Task: estimate the r2SCAN on HSE06 geometries result for a F interstitial defect complexed with an O interstitial defect in c-Si (charge 0, spin 1/2, about Cs symmetry, nucleus: Si with 4 Si at 2.35 to 2.37 Å, 3.16 Å from the atom with the most spin, mean of 2 alike) (remark: this charge is never the stable one; the isotropic part lacks core polarization).
Answer: ²⁹Si isotropic hyperfine coupling constant -38.3 MHz and ²⁹Si anisotropic hyperfine parameter b (with A∥ = a + 2b) 1.85 MHz

Q: What does DD-PBE0 on HSE06 geometries give for a C substitutional on Si in α-quartz SiO$_{2}$ (P3$_{2}$21, #154) (charge -1, spin 1/2, about C1 symmetry, nucleus: Si with 4 O at 1.61 to 1.63 Å, 2.65 Å from the atom with the most spin) (remark: this charge is never the stable one; the isotropic part lacks core polarization)?
A: The ²⁹Si isotropic hyperfine coupling constant is -18.2 MHz and the ²⁹Si anisotropic hyperfine parameter b (with A∥ = a + 2b) is -2.05 MHz.

Q: What does HSE06 give for P on C's site next to interstitial H in 4H-SiC (P63mc) (4H polytype, charge +1, spin 1/2, on the hexagonal site of C, about Cs symmetry, nucleus: Si with 3 C at 1.85 Å and 1 P at 2.15 Å, 2.48 Å from the atom with the most spin, mean of 2 alike) (remark: this charge is never the stable one; the isotropic part lacks core polarization)?
A: The ²⁹Si isotropic hyperfine coupling constant is -26.2 MHz and the ²⁹Si anisotropic hyperfine parameter b (with A∥ = a + 2b) is -3.08 MHz.

Q: What does HSE06 give for a C substitutional on Si in beta-Si$_{3}$N$_{4}$ (charge +1, spin 1/2, about Cs symmetry, nucleus: Si with 4 N at 1.73 to 1.75 Å, 3.35 Å from the atom with the most spin, mean of 2 alike) (remark: the isotropic part lacks core polarization)?
A: The ²⁹Si isotropic hyperfine coupling constant is 2.71 MHz and the ²⁹Si anisotropic hyperfine parameter b (with A∥ = a + 2b) is -0.60 MHz.

Q: What does r2SCAN on HSE06 geometries give for a B substitutional on Si complexed with a H interstitial defect in sinoite (Si$_{2}$N$_{2}$O) (charge +1, spin 1/2, about C1 symmetry, nucleus: Si with 1 O at 1.61 Å and 3 N at 1.70 to 1.82 Å, 1.82 Å from the atom with the most spin) (remark: the isotropic part lacks core polarization)?
A: The ²⁹Si isotropic hyperfine coupling constant is 23.2 MHz and the ²⁹Si anisotropic hyperfine parameter b (with A∥ = a + 2b) is 0.40 MHz.

Task: estimate the HSE06 result for a germanium–silicon divacancy in zinc-blende SiGe (F$\bar{4}$3m, #216) (an ordered alloy, charge -3, spin 1/2, about C1 symmetry, nucleus: Si with 3 Ge at 2.41 to 2.51 Å, 4.28 Å from the atom with the most spin) (remark: sensitive to the k-mesh; rough, as it's sensitive to the k-mesh; the isotropic part lacks core polarization).
Answer: ²⁹Si isotropic hyperfine coupling constant -75.0 MHz and ²⁹Si anisotropic hyperfine parameter b (with A∥ = a + 2b) -5.67 MHz